r²SCAN gives the (110) surface plane of MgAs2O4 in No. 135 a surface energy σ of 0.36 J/m^2. r2SCAN+rVV10 predicts that Sr4PdCd3 in P4/mmm has a formation energy of -0.36 eV per atom.